Calculated properties

Task: estimate the r2SCAN+rVV10 result for the (110) surface of K2AuBi in Cmcm (terminated by K over Bi).
Answer: average surface stress (fxx + fyy)/2 (positive in tension) 0.2 N/m

Q: What does r²SCAN give for the (100) surface of V6O13 in C2/m (terminated by a half layer of O over O and V)?
A: The average surface stress (fxx + fyy)/2 (positive in tension) is -0.2 N/m.

Task: estimate the r²SCAN result for the (001) surface of Hf2Ta2C3 in C2/m (terminated by Hf over C).
Answer: average surface stress (fxx + fyy)/2 (positive in tension) 2.4 N/m

Q: What does r2SCAN+rVV10 give for the (10-12) surface of BaSrAg2P2 in P-3m1 (terminated by P over Ag)?
A: The average surface stress (fxx + fyy)/2 (positive in tension) is 0.2 N/m.

Task: estimate the r²SCAN result for the (001) surface of EuNiGe2 in Cmcm (ending in EuNiGe2 over EuNiGe2).
Answer: average surface stress (fxx + fyy)/2 (positive in tension) 2.2 N/m

Task: estimate the r²SCAN result for the (11-22) surface of SrAgGa in P-6m2 (ending in SrAgGa over SrAgGa).
Answer: average surface stress (fxx + fyy)/2 (positive in tension) 0.4 N/m

Q: What does r²SCAN give for the (010) surface of Zr2CuSi4 in Cmcm (terminated by Si over Zr)?
A: The average surface stress (fxx + fyy)/2 (positive in tension) is 0.0 N/m.

Task: estimate the r²SCAN result for the (010) surface of Ca2Ta2O7 in Cmc21 (terminated by CaO over O).
Answer: average surface stress (fxx + fyy)/2 (positive in tension) 0.2 N/m

Q: What does r²SCAN give for the (001) surface of orthorhombic TiNiSi in Pnma (ending in Ni over Si)?
A: The average surface stress (fxx + fyy)/2 (positive in tension) is 1.7 N/m.

Q: What does r²SCAN give for the (10-11) surface of Y2Co17 in R-3m (ending in half a plane of Co over YCo2)?
A: The average surface stress (fxx + fyy)/2 (positive in tension) is 1.5 N/m.

Task: estimate the r²SCAN result for the (110) surface of CsCl-type YCd (terminated by YCd over YCd).
Answer: average surface stress (fxx + fyy)/2 (positive in tension) 1.0 N/m

Q: What does r²SCAN give for the (100) surface of Tb3Al2 in P42/mnm (terminated by a half layer of Tb over 2 Al)?
A: The average surface stress (fxx + fyy)/2 (positive in tension) is 0.7 N/m.

Q: What does r²SCAN give for the (001) surface of BaRuRhGe2 in I-4m2 (terminated by a half layer of Ba over Ge)?
A: The average surface stress (fxx + fyy)/2 (positive in tension) is 0.5 N/m.

Task: estimate the r²SCAN result for the (010) surface of La2Rh2CuGe3 in Amm2 (terminated by La2Rh2CuGe3 over La2Rh2CuGe3).
Answer: average surface stress (fxx + fyy)/2 (positive in tension) 1.1 N/m

Task: estimate the r²SCAN result for the (100) surface of B19 MoPt (terminated by MoPt over MoPt).
Answer: average surface stress (fxx + fyy)/2 (positive in tension) 3.8 N/m

Task: estimate the r2SCAN+rVV10 result for the (011) surface of Sc2TeSe2 in Immm (terminated by Se over Sc).
Answer: average surface stress (fxx + fyy)/2 (positive in tension) 0.3 N/m

Task: estimate the r²SCAN result for the (110) surface of UFe4P12 in Im-3 (ending in half a plane of Fe2P2 over 2 P).
Answer: average surface stress (fxx + fyy)/2 (positive in tension) -0.7 N/m

Q: What does r2SCAN+rVV10 give for the (101) surface of Ba7SnBi2O2 in I4/mmm (terminated by a half layer of Ba over BaO)?
A: The average surface stress (fxx + fyy)/2 (positive in tension) is 0.4 N/m.

Q: What does r²SCAN give for the (110) surface of Sc2VIr5B2 in P4/mbm (terminated by a half layer of V over ScIr2)?
A: The average surface stress (fxx + fyy)/2 (positive in tension) is 4.8 N/m.

Q: What does r²SCAN give for the (100) surface of orthorhombic BaSi2 (terminated by Ba over Si, Ba and 3 Si)?
A: The average surface stress (fxx + fyy)/2 (positive in tension) is 0.6 N/m.

Task: estimate the r²SCAN result for the (101) surface of MgPd4Au3 in I4/mmm (ending in half a plane of Au over Pd, Au, Pd and Mg).
Answer: average surface stress (fxx + fyy)/2 (positive in tension) 1.4 N/m

Task: estimate the r²SCAN result for the (001) surface of CuIn3P2S2 in P-4m2 (terminated by a half layer of Cu over S).
Answer: average surface stress (fxx + fyy)/2 (positive in tension) -0.2 N/m

Q: What does r²SCAN give for the (101) surface of SrIrPdGaSn in P4/nmm (terminated by a half layer of Sr over PdGa)?
A: The average surface stress (fxx + fyy)/2 (positive in tension) is 1.0 N/m.

Task: estimate the r²SCAN result for the (10-1) surface of Fe7Sn8 in P2/m (ending in half a plane of Fe over Sn).
Answer: average surface stress (fxx + fyy)/2 (positive in tension) 1.1 N/m